TASK predicts that Al_Ga near the a-Al₂O₃/a-InGaZnO₄ interface (6.3 Å into the a-InGaZnO₄ from interface 1) (remark: one site in one model; shallow levels aren't counted) has a stable charge state across the a-InGaZnO₄ band gap of 0.00 e. DFT-HSE06 gives near-interface oxygen vacancy in a-HfO₂/a-InGaZnO₄ (1.9 Å into the a-HfO₂ from interface 1) (remark: one site in one model; shallow levels aren't counted; includes a wider rearrangement of the stack; a lower structure may be missing) a stable charge state across the a-InGaZnO₄ band gap of 2 e. DFT-HSE06 predicts that W_Ga near the a-SiO₂/a-InGaZnO₄ interface (2.7 Å into the a-InGaZnO₄ from interface 1) (remark: one site in one model; shallow levels aren't counted; includes a wider rearrangement of the stack) has a stable charge state across the a-InGaZnO₄ band gap of 3 e.